ruthenium metal, neutral vacancy, 36 atoms per supercell by GGA-PBEsol → average displacement of first-nearest-neighbor atoms away from the defect site -0.003 angstrom, largest displacement magnitude among host-lattice atoms 0.026 angstrom
TaW (P2/m, no. 10), (010)-oriented surface, 11.3 Å thick film by GGA-PBEsol → surface energy per unit area 3.09 J/m2
SnSSe (C2/m) by r²SCAN+D3(BJ) → V/N 24.7 Å3/atom
TiMoRh<sub>3</sub>Co<sub>3</sub> (P4mm, no. 99), Ru replacing Co (next to 4 Co, 4 Mo and 4 Rh), 1/12 substitution by r²SCAN → substitution energy E<sub>sub</sub> -0.13 eV
HfTa<sub>2</sub>ZrSi<sub>4</sub> (Pmm2, no. 25) by r²SCAN → electronic density of states near the Fermi level (within about 0.4 eV) 0.436 states/eV per atom
In<sub>3</sub>PAs<sub>2</sub> (P3m1, no. 156), (11-20)-oriented surface, 4.3 Å thick film by PET-OMAD-S (machine-learned potential) → surface energy per unit area 0.50 J/m2
MoReS3Se (Pm), sheet, 1 layer by rVV10 → electronic density of states near the Fermi level (within about 0.2 eV) 0.555 states/eV per atom
HfPtS<sub>2</sub>Se<sub>2</sub> (Pm, no. 6), atomically thin sheet, 2 monolayers by r²SCAN → harmonic average of the effective mass of holes over crystal directions 0.356 m₀
ScSi<sub>2</sub>NbO<sub>8</sub> (I-4m2, no. 119), Ga replacing Si (site 2 of 2), 1/6 substitution by GGA-PBEsol → calculated widest band gap in the vicinity of the Fermi level 2.753 eV, calculated energy gap between occupied and unoccupied states 0.000 eV
NiSi2 (Fm-3m), (111) surface, 12.6 Å film by GGA-PBE → surface energy per unit area 0.99 J/m2
L12 AuCu3 (Pm-3m), (111) surface, 4.3 Å film by PET-MAD-S 1.6 (machine-learned potential) → surface energy per unit area 1.33 J/m2
ordered InAs<sub>0.5</sub>Sb<sub>0.5</sub> (R-3m, no. 166), neutral In-site vacancy, 28 atoms per supercell by GGA-PBE → average displacement of first-nearest-neighbor atoms away from the defect site -0.255 angstrom, largest displacement magnitude among host-lattice atoms 0.746 angstrom
SnSb<sub>2</sub>S<sub>2</sub>Te<sub>2</sub> (R-3m, no. 166) by r²SCAN+rVV10 (remark: doubtful: the average over energy may be far from the value at the Fermi level itself, and can even change the other way) → electronic density of states near the Fermi level (within about 0.4 eV) 0.351 states/eV per atom
NiFe (Pmma, no. 51) by r²SCAN → formation energy per atom -0.07 eV/atom
rock-salt nickel(II) oxide, (110)-oriented surface, 8.6 Å thick film by LDA (VWN) (remark: doubtful) → electronic density of states near the Fermi level (within about 0.2 eV) 0.775 states/eV per atom
In2Ga2AsN3 (Fmm2) by GGA-PBEsol → average distance from N to its 4 nearest neighbors 2.103 angstrom
Ga4SbP3 (P-43m) by PET-OMat-S (machine-learned potential) → V/N 23.0 Å3/atom
MoGeSi (I4mm), (110) surface, 11.6 Å film by GGA-PBE → vacuum work function 4.21 eV
PdAu (R-3m), (10-10) surface, 4.1 Å film by GGA-PBEsol → surface energy per unit area 1.60 J/m2
PdAg2 (C2/m) by GGA-PBE (remark: doubtful: it includes the strain energy of another functional's geometry) → formation energy per atom -0.02 eV/atom
aluminum arsenide by HSE06@PBE → calculated bandgap 2.09 eV; vs experiment: band gap = 2.15 eV (zincblende, 300 K, indirect, excitonic gap, photoluminescence)
CsAg3S2 (C2/m), (100) surface, 7.3 Å film by LDA → calculated bandgap 0.94 eV
ZrTa<sub>4</sub>C<sub>5</sub> (Immm, no. 71), (010)-oriented surface, 9.0 Å thick film by GGA-PBE → vacuum work function 3.43 eV; vs experiment: Ta0.8Zr0.2C (alloy): work function = 4.01 eV (polycrystal, 1800 K, effective work function for A = 120 A/cm2/K2, vacuum hot-pressed, thermionic emission)
Cu<sub>2</sub>InAlO<sub>4</sub> (P-3m1, no. 164), (11-20)-oriented surface, 7.7 Å thick film by GGA-PBEsol → ionisation energy 4.57 eV